Q: What does BEEF-vdW give for Cu3 O4 Sr1 in #223 (constrained to the CaCu3O4 lattice)?
A: The density of electronic states g(E) within roughly 0.4 eV on either side of the Fermi level is 0.403 states/eV per atom.